At the optB88-vdW//r²SCAN+rVV10 level, the reaction RuO4 → RuO4* (between the inhibitors) at a full inhibitor layer of ethanethiol (bound by EtSH → C2H5S* + ½ H2; 6.3 per nm²) on Ru (0001), bare (slab cell with a surface area of 1.57 nm²) (remark: not checked against measurements; the inhibitors move aside, over an unknown barrier) shows a final-state energy with products adsorbed, relative to reactants at infinite separation of -2.07 eV.
At the optB88-vdW//rev-vdW-DF2 level, the reaction Mo(cyclo[C(CHCH3)CHCHCHCHCH])(PhEt)* → Mo(PhEt)* + cyclo[C(CHCH3)CHCHCHCHCH]* on Mo(110) (PhEt: ethylbenzene) (remark: this method puts whole depositions too far uphill) shows a reaction energy relative to isolated adsorbed species, without coadsorbate interactions of -0.59 eV.